First-principles data

compound	case	theory	remark	isotropic ¹⁷O hyperfine coupling [MHz]	principal ¹⁷O hyperfine value (smallest in size) [MHz]	principal ¹⁷O hyperfine value (middle in size) [MHz]	principal ¹⁷O hyperfine value (largest in size) [MHz]
Ga<sub>2</sub>O<sub>3</sub> in the amorphous phase	O atom (neighbours Ga at 1.88 Å (which has 4 O), Ga at 1.89 Å (4 O), Ga at 2.09 Å (4 O); 2.35 Å from the defect) at an O vacancy holding one H (charge 0; as H on metal; the missing O was bonded to 3 Ga; nearest metals Ga at 1.8 Å, Ga at 1.8 Å, Ga at 2.5 Å, Ga at 3.1 Å and Ga at 3.4 Å)	r²SCAN	not checked against measurements; a learned potential made the glass; this form is never the stable one in HSE06	-84.0	-74.0	-74.0	-103
amorphous In-Ga-Zn oxide (In:Ga:Zn = 3:1:2)	O atom (neighbours Zn at 1.97 Å (which has 3 O), Zn at 1.99 Å (4 O), In at 2.18 Å (6 O), In at 2.26 Å (6 O); 3.05 Å from the defect) at an O vacancy (charge +1; the missing O was bonded to 3 In and 1 Zn; nearest metals Zn at 1.7 Å, In at 2.1 Å, In at 2.4 Å, In at 2.7 Å and In at 3.4 Å)	LAK on r²SCAN geometries	not checked against measurements; a learned potential made the glass; it may ionize in a larger cell; this form is never the stable one in HSE06	-59.5	-50.5	-50.6	-77.5
amorphous InGaZnO4 of low density (4.75 g/cm³)	O atom (neighbours Ga at 1.86 Å (which has 4 O), Ga at 1.88 Å (3 O), In at 2.15 Å (5 O); 2.36 Å from the defect) at an O vacancy (charge +1; the missing O was bonded to 2 In and 1 Ga; nearest metals Ga at 1.7 Å, In at 2.3 Å, In at 2.3 Å, Ga at 3.3 Å and Zn at 3.3 Å)	LAK on r²SCAN geometries	not checked against measurements; a learned potential made the glass; this form is never the stable one in HSE06	-123	-116	-116	-136
amorphous Ga-Zn oxide (Ga:Zn = 1:1)	O atom (neighbours Ga at 1.92 Å (which has 3 O), Zn at 1.97 Å (4 O), Zn at 2.04 Å (4 O), Zn at 2.08 Å (4 O); 3.25 Å from the defect) at an O vacancy holding one H (charge 0; as H on metal; the missing O was bonded to 2 Ga and 2 Zn; nearest metals Ga at 1.8 Å, Ga at 1.8 Å, Zn at 2.3 Å, Zn at 2.3 Å and Zn at 3.5 Å)	HSE06 on r²SCAN geometries	not checked against measurements; a learned potential made the glass; this form is never the stable one in HSE06	-103	-89.0	-89.0	-130
amorphous In-Ga-Zn oxide (In:Ga:Zn = 1:4:1)	O atom (neighbours Ga at 1.91 Å (which has 4 O), Zn at 1.99 Å (5 O), Ga at 2.02 Å (5 O), Zn at 2.14 Å (4 O); 2.33 Å from the defect) at an O vacancy holding two H (charge +1; as two H on metals; the missing O was bonded to 3 Ga and 1 Zn; nearest metals Ga at 1.8 Å, Ga at 2.0 Å, Ga at 2.4 Å, Zn at 2.5 Å and Ga at 3.5 Å)	r²SCAN	a learned potential made the glass; the structure isn't a minimum in HSE06; this form is never the stable one in HSE06	-53.6	-33.4	-33.6	-93.9
amorphous phase of In-Ga-Zn-O with 1:3:6 cation stoichiometry	O atom (neighbours Ga at 1.85 Å (which has 4 O), Ga at 1.85 Å (3 O), In at 2.19 Å (4 O); 2.29 Å from the defect) at an O vacancy holding one H (charge 0; as H on metal; the missing O was bonded to 2 In, 1 Ga and 1 Zn; nearest metals In at 1.9 Å, Zn at 2.0 Å, Ga at 2.6 Å, In at 2.6 Å and Zn at 3.0 Å)	r²SCAN	not checked against measurements; a learned potential made the glass; this form is never the stable one in HSE06	-42.0	-32.8	-33.1	-60.1
amorphous indium-zinc oxide (5:1 In:Zn)	O atom (neighbours In at 2.09 Å (which has 5 O), In at 2.17 Å (6 O), In at 2.22 Å (5 O); 3.27 Å from the defect) at an O vacancy (charge +1; the missing O was bonded to 3 In; nearest metals In at 2.3 Å, In at 2.4 Å, In at 2.8 Å, In at 3.0 Å and In at 3.2 Å)	r²SCAN	not checked against measurements; a learned potential made the glass; it may ionize in a larger cell; this form is never the stable one in HSE06	-50.2	-40.4	-41.4	-68.9
amorphous indium-zinc oxide (1:1 In:Zn)	O atom (neighbours Zn at 1.93 Å (which has 5 O), Zn at 1.94 Å (4 O), In at 2.17 Å (5 O), In at 2.30 Å (4 O); 3.43 Å from the defect) at an O vacancy (charge +1; the missing O was bonded to 2 In and 1 Zn; nearest metals In at 2.0 Å, Zn at 2.1 Å, In at 2.3 Å, In at 3.1 Å and Zn at 3.8 Å)	r²SCAN	not checked against measurements; a learned potential made the glass; it may ionize in a larger cell; this form is never the stable one in HSE06	-51.4	-42.9	-43.0	-68.2
amorphous phase of In-Ga-Zn-O with 2:1:3 cation stoichiometry	O atom (neighbours Zn at 1.96 Å (which has 4 O), In at 2.06 Å (5 O), In at 2.20 Å (6 O), In at 2.23 Å (4 O); 2.74 Å from the defect) at an O vacancy (charge +1; the missing O was bonded to 2 In and 2 Zn; nearest metals Zn at 2.0 Å, In at 2.0 Å, In at 2.4 Å, Zn at 2.8 Å and In at 3.4 Å)	LAK on r²SCAN geometries	not checked against measurements; a learned potential made the glass; it may ionize in a larger cell; this form is never the stable one in HSE06	-54.9	-45.0	-45.2	-74.4
amorphous gallium-zinc oxide (1:5 Ga:Zn)	O atom (neighbours Zn at 1.83 Å (which has 3 O), Zn at 1.89 Å (4 O), Zn at 1.94 Å (4 O), Zn at 2.25 Å (5 O); 2.66 Å from the defect) at interstitial H (charge 0; as H on metal; nearest metals Zn at 1.7 Å, Zn at 1.8 Å, Zn at 3.0 Å, Zn at 3.1 Å and Zn at 3.3 Å)	r²SCAN	a learned potential made the glass; this form is never the stable one in HSE06	-19.9	4.7	5.0	-69.4
amorphous In-Ga oxide (In:Ga = 3:1)	O atom (neighbours In at 2.04 Å (which has 4 O), In at 2.12 Å (5 O), In at 2.22 Å (6 O); 2.57 Å from the defect) at an O vacancy (charge +1; the missing O was bonded to 3 In and 1 Ga; nearest metals Ga at 1.9 Å, In at 2.1 Å, In at 2.4 Å, In at 2.5 Å and In at 3.7 Å)	LAK on r²SCAN geometries	not checked against measurements; a learned potential made the glass; this form is never the stable one in HSE06	-54.0	-42.0	-42.4	-77.5
amorphous In-Ga-Zn oxide (In:Ga:Zn = 2:3:1)	O atom (neighbours Ga at 1.84 Å (which has 3 O), In at 2.09 Å (5 O), In at 2.15 Å (6 O); 3.53 Å from the defect) at an O vacancy holding one H (charge 0; as H on metal; the missing O was bonded to 1 In and 2 Ga; nearest metals Ga at 1.9 Å, In at 1.9 Å, Ga at 2.1 Å, Ga at 3.1 Å and Ga at 3.6 Å)	r²SCAN	not checked against measurements; a learned potential made the glass; this form is never the stable one in HSE06	-39.8	-28.1	-28.5	-62.8